r²SCAN predicts that MgHg$_{2}$Se$_{3}$ (space group Imm2, orthorhombic) has a λ (r2SCAN, 0.1 holes/atom) of 0.31, a logarithmic average phonon frequency ω$_{log}$ at 0.1 holes per atom in r2SCAN of 5.6 meV, a r2SCAN superconducting transition temperature from anisotropic theory with 0.1 holes per atom of 0.0 K and a r2SCAN superconducting transition temperature at a doping of 0.1 holes per atom of 0.0 K. r²SCAN predicts that a (110)-oriented surface of PtAu$_{7}$ (space group Fm$\bar{3}$m, cubic) has an E$_{surf}$ of 1.15 J m⁻². phonons alone in PBEsol, with the spins held in order, at 300 K gives Al₄In₄Mn₄Y (space group No. 139) (remark: relaxed again to a volume 8% smaller than its try's) an electron MFP for e-ph scattering ℓ$_{e}$-ph(300 K) of 7.5 nm and a phonon-limited electrical resistivity at 300 K of 35.01 μΩ-cm. HSE06 predicts that aluminum iodate (Al(IO$_{3}$)$_{3}$) (space group P6$_{3}$, hexagonal) has an a-axis lattice thermal conductivity at 300 K (BTE, HSE06) of 1.77 W m⁻¹ K⁻¹, a HSE06 phonon thermal conductivity in the b direction at 300 K from Boltzmann transport theory of 1.77 W m⁻¹ K⁻¹, a HSE06 κ$_{ph}$(300 K) along the crystallographic c axis from the Peierls–Boltzmann equation of 1.90 W m⁻¹ K⁻¹, a phonon mean free path at which the normalized cumulative κ$_{L}$ reaches 0.5 (BTE with HSE06, T = 300 K) of 22.0 nm, an average lattice thermal conductivity without isotope scattering at 300 K from the Boltzmann transport equation using HSE06 of 1.82 W m⁻¹ K⁻¹ and a 4-phonon scattering normalised by total scattering for heat-transporting modes at 300 K (phonon Boltzmann equation, HSE06 hybrid DFT) of 9.8 %. perturbation theory (r2SCAN) gives BaCuScTe3 (space group Cmcm) a high-frequency dielectric constant ε$_{∞}$ used in the AMSET calculation of 9.6. HSE06 gives PtSnO$_{4}$ (space group I4$_{1}$md, tetragonal) (temperature: 300) a BTE-calculated κ$_{latt}$ in the direction of easiest heat flow at 300 K (DFT-HSE06) of 48.51 W m⁻¹ K⁻¹, an average lattice thermal conductivity without isotope scattering at 300 K from the Boltzmann transport equation using HSE06 of 36.88 W m⁻¹ K⁻¹, a 4-phonon scattering normalised by total scattering for heat-transporting modes at 300 K (phonon Boltzmann equation, HSE06 hybrid DFT) of 7.1 %, a phonon mean free path at which the normalized cumulative κ$_{L}$ reaches 0.5 (BTE with HSE06, T = 300 K) of 102.5 nm, an a-axis lattice thermal conductivity at 300 K (BTE, HSE06) of 29.52 W m⁻¹ K⁻¹ and a HSE06 phonon thermal conductivity in the b direction at 300 K from Boltzmann transport theory of 29.52 W m⁻¹ K⁻¹. r²SCAN predicts that PrZnSbO (space group P4/nmm) has a Debye sound velocity of 2.18 km s⁻¹, a highest acoustic velocity v$_{max}$ over all propagation directions of 4.81 km s⁻¹, a minimum acoustic velocity v$_{min}$ over all propagation directions of 1.48 km s⁻¹, a polycrystalline acoustic impedance of 26.6 MRayl and an amorphous limit of the lattice thermal conductivity at 300 K from the Cahill model of 0.55 W m⁻¹ K⁻¹. Boltzmann equation in r2SCAN+U, with O's mass set to 32 predicts that vanadium monoxide (VO) (space group Pmmn, orthorhombic) (temperature: 300, mass of: O, mass: 32.0) (remark: without scattering by spins) has a κ$_{lat}$,b(300 K) from r²SCAN+U BTE calculations with the mass of one atomic species changed of 66.81 W m⁻¹ K⁻¹ and a c-axis lattice thermal conductivity at 300 K from the Boltzmann transport equation in r2SCAN+U with the atomic mass of one element modified of 59.93 W m⁻¹ K⁻¹. r2SCAN+rVV10 predicts that Hg4Te3Se (space group P-4m2) has a mass per unit volume of 7.89 g/cm^3, an energy relative to competing phases of 13 meV atom⁻¹, an energy of cohesion of 1.82 eV per atom and a DOS at the Fermi level of 0.01 per eV per atom. strained cells' levels (r2SCAN, without spin-orbit coupling) predicts that alpha-GeSe (space group Pnma) has a deformation potential E$_{def}$ of the valence band of 2.3 eV. r²SCAN gives a (111)-oriented surface of cesium tin(IV) bromide (Cs$_{2}$SnBr$_{6}$) (space group Fm$\bar{3}$m, cubic) an E$_{surf}$ of 0.08 J m⁻². r2SCAN+U predicts that Li2CuW2O8 (space group P-1) has a mass per unit volume of 6.84 g/cm^3 and an energy relative to competing phases of -6 meV atom⁻¹. r²SCAN predicts that RbCu$_{5}$S$_{3}$ (space group Pmma, orthorhombic) has a computed band gap of 0.46 eV. r²SCAN predicts that antiperovskite Ca$_{3}$BiN (space group Pm$\bar{3}$m, cubic) has a computed band gap of 0.73 eV. Boltzmann equation in r2SCAN predicts that PdGeF$_{6}$ (space group R$\bar{3}$, rhombohedral) (remark: without scattering by spins) has a max/min LTC anisotropy at 300 K (DFT-r2SCAN + BTE) of 1.31, a minimum over directions of the lattice thermal conductivity κ$_{l}$ at 300 K from r2SCAN Boltzmann transport of 6.70 W m⁻¹ K⁻¹ and a lattice thermal conductivity (κ$_{xx}$ + κ$_{yy}$ + κ$_{zz}$)/3 at 300 K in r2SCAN of 7.4 W m⁻¹ K⁻¹. HSE06 gives AgZn2BO4 (space group I-42m) a computed min. direct gap of 3.11 eV. r²SCAN predicts that monoclinic bismuth iron molybdate has a cell volume per atom of 13.8 Å^3/atom. PBEsol, from the optical spectrum predicts that Y$_{4}$Pd$_{3}$Ga$_{16}$ (space group P4/mmm, tetragonal) (wavelength: 633, thickness: 10) has a plasma frequency of the Drude term of 3.63 eV. r2SCAN+rVV10 predicts that rubidium metavanadate (RbVO$_{3}$) (space group Pbcm, orthorhombic) has a κ$_{L}$ along a at 300 K (BTE, r2SCAN) of 0.77 W m⁻¹ K⁻¹, a r2SCAN lattice thermal conductivity κ$_{L}$ in the b direction at 300 K from the phonon Boltzmann equation of 1.24 W m⁻¹ K⁻¹, a c-axis phonon thermal conductivity κ$_{ph}$ at T = 300 K (Boltzmann transport equation, r²SCAN meta-GGA) of 2.04 W m⁻¹ K⁻¹, a phonon mean free path at which the normalized cumulative κ$_{L}$ reaches 0.5 (BTE with r2SCAN, T = 300 K) of 2.4 nm, an average LTC at 300 K excluding isotope scattering, from r2SCAN Boltzmann transport calculations of 1.36 W m⁻¹ K⁻¹ and a 4ph scattering rate Γ$_{4ph}$ normalised by the total rate for heat-carrying modes at 300 K (BTE with r2SCAN force constants) of 31.5 %. r²SCAN predicts that CaCoN (space group P4$_{2}$/mmc, tetragonal) has a formation energy of -0.72 eV per atom. r2SCAN with the gap of HSE06, with independent particles gives orthorhombic aluminum molybdate an imaginary refractive index k of the film at 193 nm of 1.18 and a real part of the film's complex refractive index at 193 nm of 2.24. r²SCAN gives the (211) surface of Nb3P (space group Pm-3n) a work function Φ of 3.61 eV. r2SCAN+rVV10, at 300 K with vibrations predicts that Sc3SbTe2 (space group R-3m) has a phonon-corrected volume V at 300 K from the r2SCAN meta-GGA of 25.60 Å^3/atom. Meep, on r2SCAN predicts that MnPd$_{19}$ (space group P4/mmm, tetragonal) has a wire-grid PER at 193 nm of 6.7 dB and a wire-grid polarizer transmittance at 193 nm of 21 %.